According to LDA, CdZnTe2 (R3m) has a volume per atom of 30.4 A^3/atom.

At the r2SCAN+D3(BJ)-ATM level, HfSSe (P3m1) shows a volume per atom of 24.0 A^3/atom.